compound	symmetry	system	theory	result
ordered In$_{0.5}$Al$_{0.5}$P$_{0.5}$Sb$_{0.5}$	#6	Ge dopant on a Sb site (Ge$_{\mathrm{Sb}}$) (next to 3 Al and 1 In), dopant: Ge, 12.5%	LDA	a-axis length 7.346 Å; cell length b 4.129 Å; lattice parameter c 7.317 Å; average of the 4 shortest interatomic distances from the doping site 2.489 Å; ΔV/V (per-atom volumes) -1.584 %
Zr4C3N	Pm-3m	-	PBE	mass per unit volume 6.720 g cm⁻³; average distance from each atom to its closest neighbor 2.340 Å; a-axis length 4.680 Å; mean N–neighbor distance (6 nearest neighbors) 2.340 Å; mean C–neighbor distance (6 nearest neighbors) 2.340 Å